Calculated properties

Task: estimate the LAK with a full core hole on r2SCAN geometries result for an O atom (neighbours Ga at 1.88 Å (which has 4 O), Ga at 1.91 Å (4 O), Zn at 2.06 Å (4 O), Zn at 2.40 Å (4 O); 2.29 Å from the defect) at an O vacancy (charge 0; the missing O was bonded to 1 In, 1 Ga and 1 Zn; nearest metals Zn at 2.2 Å, In at 2.2 Å, Ga at 2.6 Å, Zn at 3.2 Å and Zn at 3.3 Å) in amorphous InGaZnO4 of low density (5.53 g/cm³) (remark: such values missed their lab check; a learned potential made the glass; it may ionize in a larger cell).
Answer: shift of the onset of the O K-edge absorption (relative to the same atom without the defect) -0.02 eV and shift of the centroid of the O K-edge absorption (relative to the same atom without the defect) -0.24 eV

Task: estimate the ωB97X-D3(BJ) result for the gas-phase reaction of WCl6 with Al(N(CH3)2)3 giving W(N(CH3)2)Cl5 and Al(N(CH3)2)2Cl by ligand exchange.
Answer: transition-state entropy at 298 K and 1 bar (relative to the separated reactants, singlet path, step 2 of 2) -210.2 J/(mol K) and zero-point contribution to the transition-state enthalpy (relative to the separated reactants, singlet path, step 2 of 2) 11.8 kJ/mol

Q: What does HSE06 hybrid DFT give for interstitial H near the interface of Al2O3 on Al0.25Ga0.75N(0001) (2.1 Å into the amorphous Al2O3 from interface 2, the N face, (000-1), of Al0.25Ga0.75N against Al2O3, bonded to 1 O at charge +1, bonded to 2 Al at charge -1) (remark: one site in one model; one charge is only metastable; this method missed its lab check)?
A: The transition level above valence band of Al0.25Ga0.75N (+1/0) is 4.38 eV, the transition level below conduction band of Al0.25Ga0.75N (+1/0) is -0.67 eV, the transition level above valence band of amorphous Al2O3 (+1/0) is 5.24 eV and the transition level below conduction band of amorphous Al2O3 (+1/0) is 0.20 eV.

Task: estimate the r2SCAN-D4/SMD//B3LYP-D4 result for Ge–H bond breaking by F⁻ attack on GeH2(SiH3)-H in water (cluster model for SiGe) (with 3 extra water molecules treated explicitly, 1 mol L⁻¹ etchant, direct pathway involving no adduct) (remark: this method missed its lab check; the change with temperature is unreliable; ωB97M-V's barriers for Ge and SiGe are far above those from measured etch rates).
Answer: log10 of the Eyring rate per bond in s⁻¹ (80 °C, 1 mol/L of etchant) -11.0

Task: estimate the r2SCAN meta-GGA result for a Ga atom (bonded to 5 O; 2.56 Å from the defect) at an O vacancy (charge 0; the missing O was bonded to 1 In and 3 Ga; nearest metals Ga at 1.4 Å, In at 2.0 Å, Ga at 2.3 Å, Ga at 2.6 Å and Ga at 3.5 Å) in amorphous multicomponent oxide with In, Ga and Zn cations in a mole ratio of 1:2:1 (remark: such values missed their lab check; a learned potential made the glass).
Answer: quadrupole coupling C_Q of ⁷¹Ga 14.4 MHz and field-gradient asymmetry η 0.73

Q: What does r2SCAN+rVV10 with PBEsol's Born charges and ε∞ give for perovskite SrZrO3 with 2 Hf for Zr in 8 formula units (one quasi-random cell, stress-free, space group P21/m, pseudocubic axes a ≤ b ≤ c, single domain at 0 K and fixed strain) (remark: this method missed its lab check)?
A: The mean static permittivity is 32.5, the static permittivity along a is 34.0, the static permittivity along b is 31.6 and the static permittivity along c is 32.0.

Task: estimate the r2SCAN ΔSCF on r2SCAN+rVV10 geometries result for a Ta atom (bonded to 5 N, and to O of the surface) of intact adsorbed Ta(NMe2)5 on bare monoclinic HfO2(-111) (coverage 0.76 per nm²) (remark: not checked against measurements; partly dissociated, with a bond stretched by over 18%; less sure for a transition metal in a compound).
Answer: core-level Ta 4f7/2 binding-energy shift (relative to Ta bonded to 5 N in gaseous Ta(NMe2)5) 1.01 eV, initial-state part of the Ta 4f7/2 shift (relative to Ta bonded to 5 N in gaseous Ta(NMe2)5) 1.96 eV and final-state (screening) part of the Ta 4f7/2 shift (relative to Ta bonded to 5 N in gaseous Ta(NMe2)5) -0.95 eV

Task: estimate the binary-encounter-Bethe (BEB) theory on Hartree-Fock orbitals with an ωB97M-V threshold result for gaseous AsH2(OH) (name: hydroxyarsine) (remark: this method missed its lab check).
Answer: peak total electron-impact ionization cross section 6.09 Å²

Task: estimate the harmonic transition-state theory on rev-vdW-DF2 result for the reaction Hf(N(CH3)2)2CpN* → Hf(N(CH3)2)2(Cp)* + N* on Hf/N-terminated HfN(100) (remark: this method missed its lab check on barriers; only an estimate, as no saddle converged).
Answer: log10 of the forward rate constant in s⁻¹ (200 °C) -11.1, log10 of the forward rate constant in s⁻¹ (300 °C) -6.9 and log10 of the forward rate constant in s⁻¹ (400 °C) -4.0

Task: estimate the PBE0-D3(BJ)//ωB97X-D3(BJ) result for gaseous Y(NCO)3 (name: tris(isocyanato)yttrium) (remark: not checked against measurements).
Answer: vertical ionization energy 10.08 eV, adiabatic ionization energy 9.90 eV, vertical electron affinity 1.54 eV, adiabatic electron affinity 1.68 eV and anion vertical detachment energy 1.98 eV

Task: estimate the RPBE on r2SCAN geometries result for dissolved Ca in NbN (P-6m2) (rich limits set by the pure elements or spontaneous vacancies, ignoring other compounds) (remark: the same calculation in r2SCAN missed its lab check; a structure wasn't relaxed in its final electronic state; this route is in doubt).
Answer: equilibrium activation energy of diffusion by Nb vacancies, from its most stable site (Nb-rich) 5.25 eV and equilibrium activation energy of diffusion by Nb vacancies, from its most stable site (N-rich) 3.34 eV

Q: What does ωB97M-V/SMD//B3LYP-D4 give for the splitting of the Si–N linkage of Si(NH2)F2-N(SiH3)2 (a molecular model of silicon nitride) by a pair of HF molecules in aqueous media (with 3 extra waters treated explicitly, 1 mol L⁻¹ preassembled etchant, via an associative path other than the lowest path identified) (remark: this method missed its lab check; rough, as a constrained structure stands in for a saddle; ωB97M-V's Si-N barriers are far below those from measured etch rates)?
A: The Gibbs energy barrier at 25 °C (largest rise from the reactants or any minimum reached first) is 41.6 kJ/mol.

Task: estimate the HSE06 hybrid DFT result for a pair made of interstitial Cu and C substituting for O in alpha-quartz SiO2 (No. 154) (lowest-energy structure taken separately for each charge) (remark: not checked against measurements).
Answer: relaxation volume (charge 0) 27.1 Å³

Task: estimate the GGA-PBEsol result for a-Ta36Ti54N10 (generated by melt quenching) (remark: a learned potential made the glass).
Answer: shortest distance from N to the nearest N 2.68 Å, shortest distance from N to the nearest Ta 2.02 Å, shortest distance from N to the nearest Ti 1.96 Å, shortest distance from Ta to the nearest Ta 2.53 Å, shortest distance from Ta to the nearest Ti 2.48 Å and shortest distance from Ti to the nearest Ti 2.41 Å

Q: What does HSE06 on r2SCAN geometries give for an O atom (bonded to 4 In; 3.12 Å from the defect) at an O vacancy holding one H (charge +1; as H on metal; the missing O was bonded to 3 In and 1 Zn; nearest metals Zn at 2.0 Å, In at 2.1 Å, In at 2.2 Å, In at 2.8 Å and In at 3.5 Å) in amorphous In-Zn oxide (In:Zn = 2:1) (remark: such values missed their lab check; a learned potential made the glass)?
A: The quadrupole coupling C_Q of ¹⁷O is 3.90 MHz.

Task: estimate the PBEsol ΔSCF on r2SCAN+rVV10 geometries result for an Al atom (in C6H14AlO2; bonded to 2 O, and to 3 O of the surface) of the adsorbed product of the step O-H* + Al(OiPr)3 → O-Al(OiPr)2* + iPrOH on hydroxylated α-Al2O3 (0001) facet with bridge-bonded OH at a surface concentration of 15.3/nm² (surface concentration Γ = 0.73 nm⁻²) (remark: not checked against measurements; the product may have lower forms).
Answer: core-level Al 2p3/2 binding-energy shift (relative to Al bonded to 3 O in gaseous Al(OiPr)3) -2.02 eV

Q: What does r2SCAN meta-GGA give for AlN (P63mc) with Sn on 6.25% of the Al sites (3.0×10²¹ cm⁻³) (periodic array of neutral dopants, at the undoped r2SCAN lattice, no spin-orbit coupling) (remark: not checked against measurements; its carriers are neither clearly free nor bound; the conduction band edge is ill-defined)?
A: The shift on doping of the lowest level into which the conduction band edge splits (majority spin) is -1.775 eV, the spectral weight of the lowest level into which the conduction band edge splits (majority spin) is 43 %, the shift on doping of the second-lowest level into which the conduction band edge splits (majority spin) is 0.335 eV and the spectral weight of the second-lowest level into which the conduction band edge splits (majority spin) is 45 %.

Task: estimate the GGA-PBEsol result for the band of the in-plane vibration of H bonded to three Ru (mixed with the bend of NH bonded to three Ru; 2 modes per cell) at the reacting site after the step NH2* → NH* + H* (earlier: NH2 is adsorbed alone) on bare (0001)-oriented Ru (1.0 nm² supercell) (remark: not checked against measurements; the product may have lower forms).
Answer: infrared intensity (per cell, field normal to the surface) 0.0 km/mol

Task: estimate the rev-vdW-DF2 result for an OH overlayer on the Al/Cu-terminated θ-CuAl2(101) surface (1.41 nm² surface supercell) (remark: not checked against measurements; the surface itself rearranges).
Answer: mean formation energy per adsorbate (8.5 per nm², against H2O(g) and H2(g)) -1.33 eV

Q: What does RPBE-D3//r2SCAN+rVV10 give for acetylacetone (enol) adsorbed on hydroxylated monoclinic ZrO2(-111), with 2.3 terminal OH, 2.3 bridging OH and 2.3 H2O per nm² (molecular adsorption, coverage 0.75 nm⁻²) (remark: not checked against measurements; at best metastable, as a reacted form is lower in r2SCAN+rVV10)?
A: The adsorption energy (negative if bound) is -0.92 eV.

Task: estimate the ωB97M-V//r2SCAN+rVV10 result for the reaction N-H* + B2H6 → N-B2H5* + H2 (first ligand exchange) on beta-Si3N4 (0001) surface, 6.0 NH2/nm² + 6.0 NH/nm² (surface cell area 1.50 nm²) (remark: r2SCAN+rVV10 missed its lab check on barriers; a higher saddle may lie on the way; other bonds change too; the saddle covers only a later part of the step; the saddle covers only part of the step).
Answer: reverse barrier (from the adsorbed products) 1.72 eV

Task: estimate the r2SCAN+rVV10 result for free-standing wz-AlN(0001) (bulk space group P6_3mc, thickness of 7 cation layers) (2×2 supercell, 3 OH⁻ added on the face P points toward and 3 H⁺ on the opposite face, 1 substitutional Sc_Al per 33 Å² in the outermost cation layer of the face P points toward) (remark: not checked against measurements; includes a lasting rearrangement of the host; sensitive to the arrangement of H; the k-mesh can miss a band edge).
Answer: ionisation energy (polarization's positive face) 5.28 eV, ionisation energy (polarization's negative face) 3.36 eV, electron affinity (polarization's positive face) 2.71 eV, electron affinity (polarization's negative face) 0.79 eV and theoretical band gap (counting any surface states) 2.57 eV

Task: estimate the HSE06 hybrid DFT result for Ru substituting for Al in AlN (charge -1, spin 1, about C3v symmetry, nucleus: Al with 4 N at 1.82 to 1.90 Å, 3.15 Å from the atom with the most spin, mean of 6 alike) (remark: the ground state is unsure; the isotropic part lacks core polarization).
Answer: principal ²⁷Al hyperfine value (smallest in size) 4.52 MHz, principal ²⁷Al hyperfine value (middle in size) 6.01 MHz and principal ²⁷Al hyperfine value (largest in size) 6.60 MHz

Task: estimate the r2SCAN + T-matrix result for Ru substituting for C in 3C-SiC (neutral charge state) (remark: not checked against measurements).
Answer: lowest resonant phonon-scattering frequency (sharp or broad, from the scattering phase shifts) 3.4 THz

Task: estimate the r2SCAN+rVV10 result for GaMe3 adsorbed on GaN(0001), with three F for every four top Ga atoms (coverage 0.95 per nm², intact) (remark: the slab has an unscreened polarization field; at best metastable, as a reacted form is lower in r2SCAN+rVV10; a bond of the surface opens).
Answer: net Bader charge on the adsorbate 0.63 e and vacuum level shift on adsorption -0.73 eV

Q: What does LC-ωPBE-D3(BJ)/SMD//B3LYP-D4 give for the wet chemical oxidation of the Si-Ge bond in SiGe (cluster model Si(GeH3)(OH)F-GeH3) by HO2⁻ in water (stepwise oxidative pathway, 1 M etchant, 3 added explicit waters) (remark: this method missed its lab check; ωB97M-V's barriers for Ge and SiGe are far above those from measured etch rates)?
A: The Gibbs energy barrier at 25 °C (largest rise from the reactants or any minimum reached first) is 69.9 kJ/mol and the log10 of the Eyring rate per bond in s⁻¹ (25 °C, 1 mol/L of etchant) is 0.5.

Q: What does HISS give for a Ga vacancy near the interface of pseudomorphic Al0.25Ga0.75N on GaN(0001) (4.2 Å into the GaN from interface 2, the N face, (000-1), of GaN against Al0.25Ga0.75N, at a site bonded to 4 N) (remark: one site in one model; the same calculation in HSE06 missed its lab check)?
A: The transition level above valence band of GaN (0/-1) is 1.77 eV, the transition level above valence band of GaN (-1/-2) is 2.27 eV and the transition level above valence band of GaN (-2/-3) is 2.70 eV.

Task: estimate the r2SCAN meta-GGA result for a vacancy of C next to a vacancy of C in C (Fd-3m) (net spin 0 μB at charge +2 and 1 μB at charge +1) (remark: one charge would lose its carrier to a band).
Answer: mass-weighted displacement ΔQ between the charge states (+2/+1) 0.38 amu^½ Å and largest displacement of an atom between the charge states (+2/+1) 0.03 Å

Q: What does HSE06 on r2SCAN geometries give for a Zn atom (bonded to 4 O; 3.43 Å from the defect) at interstitial H (charge +1; as a hydroxyl; nearest metals Zn at 2.2 Å, In at 2.5 Å, In at 2.7 Å, Zn at 2.8 Å and Zn at 2.9 Å) in amorphous In-Zn oxide (In:Zn = 1:2) (remark: such values missed their lab check; a learned potential made the glass)?
A: The quadrupole coupling C_Q of ⁶⁷Zn is -14.2 MHz.

Q: What does RPBE on rescaled rev-vdW-DF2 geometries give for Hf on one top-plane N site of the N-terminated ε-TaN(10-11) surface (hafnium relaxes away from the ideal site) (remark: the same calculation in rev-vdW-DF2 missed its lab check on pure metals; reference state: metastable, as a structure with a displaced host atom lies over 1 eV lower)?
A: The segregation energy (from the like site 4.8 Å deep, negative if this site is favored) is -7.52 eV.

Task: estimate the binary-encounter-Bethe (BEB) theory on G0W0 levels//ωB97X-D3(BJ) result for gaseous HfCl4(CO) (name: carbonyltetrachlorohafnium) (remark: not checked against measurements).
Answer: total electron-impact ionization cross section at 12 eV 0.0442 Å², total electron-impact ionization cross section at 15 eV 2.45 Å², total electron-impact ionization cross section at 20 eV 7.27 Å², total electron-impact ionization cross section at 30 eV 13.8 Å², total electron-impact ionization cross section at 50 eV 19.0 Å² and total electron-impact ionization cross section at 70 eV 20.0 Å²

Q: What does DD-r2SCAN + one-dimensional multiphonon theory with HSE06 coupling give for Mg substituting for Sc in bixbyite Sc2O3 (Sc site, CN = 6 (O), d_avg = 2.12 Å, M = 1 μB (q = 0), 0 μB (q = -1), metastable at q = 0) (remark: the same atoms are lower as another defect; from an extrapolated curve; near or past the s-wave limit, so it only shows fast capture; such values missed their lab check badly, and real capture can be far faster)?
A: The direct multiphonon capture cross-section at 300 K (hole capture at charge -1) is 3.9e-13 cm².